First-principles data

1. Fe₇Co₅Ni₂ in P2/m, -1% uniaxial strain parallel to [001]: EAM (force field) average volume per atom 11.4 Å³ per atom
2. tetragonal BaTiO₃, (001)-plane biaxial strain: -2%: CHGNet 0.3.0+D3(BJ) (machine-learned potential) strain energy 8.768 meV/atom, average of the two in-plane principal stresses (tension taken as positive) -5.362 GPa